Computed values

Sr3MnSnO7 (I4mm) by BEEF-vdW (remark: not the ground state) → magnetic moment 0.25 μB per atom
tetragonal TiCrAl6 (P4/mmm, #123), neutral antisite Al on the Ti sublattice (Al_Ti), cell size N_atoms = 32 by PBEsol+DMFT → largest lasting moment of a d shell in the paramagnet 1.673 μB, largest instantaneous moment of a d shell 2.497 μB
rhombohedral LaTlSSe (R3m, #160) by DFT (PBEsol) → volume 29.4 Å³ per atom
OsO2Cl2 (I4/mmm), sheet, 3 layers by HSE06+D3(BJ) (remark: doubtful: the run may have ended in a false, metastable or unconverged electronic or spin state) → magnetic moment 0.16 μB per atom
cubic Nb2F5 (Im-3m, #229), neutral missing F atom (v_F) (site 1 of 2), 42-atom cell, Nb-rich growth conditions by DFT (r2SCAN) → formation energy 1.17 eV
Ir2Cu3 (R-3m), (10-11) surface, 9.2 Å film by MACE-MPA-0 (machine-learned potential) → surface energy 1.98 J/m²
stannite-type Cu2HgGeS4, Se substitutional on Ge (Se_Ge), substituted fraction x = 1/5 by hybrid DFT (HSE06) (remark: doubtful: it includes the strain energy of another functional's geometry) → substitution energy 3.50 eV
cubic K2NaCoN6O12 (Fm-3, #202), neutral missing O atom (v_O), cell size N_atoms = 44 by hybrid DFT (HSE06) → theoretical widest gap near the Fermi level 2.723 eV, theoretical gap between filled and empty levels 2.723 eV
monoclinic WTiSiGe3 (C2, #5) by DFT (r2SCAN) → volume 15.1 Å³ per atom
monoclinic CdZnSiO4 (Cm, #8), In substitutional on Zn (In_Zn) (3-fold site), substituted fraction x = 1/4 by DFT (PBEsol) → substitution energy 1.24 eV
monoclinic Bi3SbGa2Te9 (Cm, #8), sheet, layer count 2 by MS1 → theoretical smallest direct gap 0.549 eV
(100)-oriented tetragonal RuIr2Co surface (I4/mmm, #139), film thickness 3.7 Å by DFT (PBEsol) → surface energy 3.29 J/m²
tetragonal ScFe4Ga4Al4 (I4/mmm, #139) by DFT (PBEsol) → formation energy -0.40 eV per atom
monoclinic YNiZn3 (P21/m, #11) by r2SCAN+rVV10 → density of states within about 0.2 eV of the Fermi level 0.593 states/eV per atom
triclinic CuBiW2O8 (P1, #1), vanadium substitutional on W (site 2 of 2), substituted fraction x = 1/8 by DFT (PBEsol) → lattice constant a 4.974 Å, lattice constant b 5.987 Å, lattice constant c 6.175 Å, mean distance from the doped site to its 6 nearest neighbours 1.926 Å, change in volume per atom -1.405 %
Zn3CdSe4 (Amm2) by DFT (PBEsol) → median energy of the optical transitions 4.924 eV, energy of mixing from ZnSe and CdSe in the P42/mnm structure 13.09 meV/atom